Crystal  Symmetry  Case  Theory  Remark  Result
gaseous TiF2Cl2  -  name: dichlorodifluorotitanium  ωB97M-V//ωB97X-D3(BJ)  -  cation relaxation energy (E_relaxed − E_neutral geometry) -0.66 eV; energy change on structural relaxation of the anion after vertical electron attachment -0.73 eV
gas-phase dissociative electron attachment e⁻ + GeEtCl → GeCl + C2H5⁻  -  -  CCSD(T)//ωB97X-D3(BJ)  not checked against measurements  thermodynamic energy threshold E_thr at 0 K 2.80 eV
polar o-ZrO2 with 3.12% of the cations replaced by Sr and 1.56% of the O sites left vacant as compensation  -  coherent with the (111) plane of the polar phase at +2% biaxial strain, in its own most stable orientation, one SQS supercell (Zr31SrO63)  PBEsol  not checked against measurements  relative energy (polar Pca2_1 film = 0) 0.0 meV per formula unit
diamond cubic Si  Fd-3m  Te on Si's site next to a vacancy of Si, charge +1, spin 1/2, about Cs symmetry, nucleus: Si with 4 Si at 2.35 to 2.36 Å, 3.83 Å from the atom with the most spin, mean of 2 alike  DD-PBE0 on HSE06 geometries  -  atomic spin population (Voronoi partitioning) 0.038 electrons
amorphous In-Ga-Zn oxide (In:Ga:Zn = 1:3:6)  -  Zn atom (bonded to 4 O; 3.33 Å from the defect) at interstitial H (charge -1; as H on metal; nearest metals Zn at 1.7 Å, In at 1.8 Å, In at 2.7 Å, Zn at 3.3 Å and In at 3.4 Å)  LAK on r2SCAN geometries  such values missed their lab check; a learned potential made the glass; usually not the lowest form at this charge  zinc-67 quadrupolar coupling C_Q 32.4 MHz
gaseous Te(NMe2)⁺  -  singlet, cation of: (dimethylamido)tellurium  ωB97X-D3(BJ)  -  zero-point energy EZP 2.256 eV
baddeleyite-type hafnium(IV) oxide  -  sodium substituting for hafnium (Na_{Hf}), total spin moment of 1 μB in the 0 charge state and 0 μB in the -1 charge state, with a metastable structure in the -1 charge state  HSE06  such values missed their lab check  reorganization energy in charge state 0, from the optimized geometry of charge state -1 1.42 eV; reorganization energy in charge state -1, from the optimized geometry of charge state 0 1.76 eV
non-crystalline InGaZnO4  -  O atom (bonded to 2 In and 2 Ga; 2.88 Å from the defect) at interstitial H (charge -1; as a hydroxyl; nearest metals In at 2.6 Å, Zn at 2.6 Å, Ga at 2.7 Å, In at 2.7 Å and In at 2.7 Å)  HSE06 on r2SCAN geometries  such values missed their lab check; a learned potential made the glass; metals trap two of the electrons, and in HSE06 such forms are almost never as stable as charge +1  ¹⁷O quadrupole coupling constant (C_Q) 2.12 MHz
fluorinated bixbyite In2O3(111), with 3.4 F per nm²  -  top In atom (originally bonded to 3 O and 3 F) carrying 1 OCH3 (the surface has 1 F fewer), 1.78 nm² cell  r2SCAN+rVV10  -  net Bader charge on the In atom 2.00 e; total Bader charge on the ligands -0.64 e; outward displacement of the In atom 0.01 angstrom; bond length from the In atom to its nearest bonded surface atom 2.11 angstrom; no. of In-surface bonds left 5
N on O's site in amorphous In-Ga-Zn oxide (In:Ga:Zn = 1:3:2)  -  at an O site originally bonded to Ga at 1.86 Å, Ga at 1.89 Å, In at 2.19 Å  HSE06  a learned potential made the glass; not checked against measurements, and a related check on crystals missed; one site in one model; includes a lasting rearrangement of the glass  transition level (+/−) above Ev 1.55 eV
HfCl4 at the α-quartz SiO2(0001) surface, F density 9.7 per nm²  -  adsorbed without dissociation, 0.70/nm²  r2SCAN+rVV10  -  adsorbate charge state from Bader charge analysis (net charge, electron gain negative) 0.03 e; VL shift upon adsorption 0.32 eV
gas-phase reaction Ga(NMe2)3 + NH3 → Ga(NH2)(NMe2)2 + HNMe2  -  -  r2SCAN-D4//PBE0-D3(BJ)  not checked against measurements  enthalpy change of the reaction at 298 K 0.2 kJ mol⁻¹
gas-phase ligand exchange Pt(MeCp)(CH3)3 + Al(CH3)2Cl → Pt(MeCp)(CH3)2Cl + Al(CH3)3  -  -  transition-state theory with Eckart tunneling on ωB97M-V//ωB97X-D3(BJ)  not checked against measurements  log10 of the bimolecular rate constant in cm³/(molecule·s) at 100 °C (high-pressure limit) -28.4; log10 of the bimolecular rate constant in cm³/(molecule·s) at 200 °C (high-pressure limit) -25.8; log10 of the bimolecular rate constant in cm³/(molecule·s) at 300 °C (high-pressure limit) -24.0; log10 of the bimolecular rate constant in cm³/(molecule·s) at 400 °C (high-pressure limit) -22.8
Cl solute at the Cu Σ5(210)[001] STGB (fcc)  -  solute in place of Cu, solute density per area 3.5 nm⁻²  LAK + Landauer transport  the same calculation in r2SCAN missed its lab check on pure metals' clean boundaries; the solute changed the boundary's structure; may not be converged  RA_doped − RA_clean 0.663 fΩ m²; specific resistance 0.808 fΩ m²; average reflection probability R 48.3 %; G/A (Landauer) 0.5972 ×10¹⁵ S/m²
third intermediate in the aqueous cleavage of the Si-O bond of SiF3-OAs(OH)2 (a cluster model of arsenic-doped oxide) by water  -  3 further explicit waters, in pure water, associative path; at this point: adduct  ωB97M-V/SMD//B3LYP-D4  -  WBI of the Si–O bond to the leaving group 0.57; central Si atomic charge (IAO) 2.01 e; charge of the departing O atom in the intrinsic atomic orbital basis -0.80 e
reaction BeCl2(cr) = BeCl2(g)  -  chain structure, space group Ibam, 2 formula units per primitive cell  PBE0-D4//rev-vdW-DF2  the same calculation in rev-vdW-DF2 missed its lab check on differences between like compounds  ΔE_sub (static, no vibrations) 138.9 kJ mol⁻¹; subl. enthalpy (298 K) 135.8 kJ mol⁻¹; D4 dispersion correction to the static sublimation energy 39.1 kJ mol⁻¹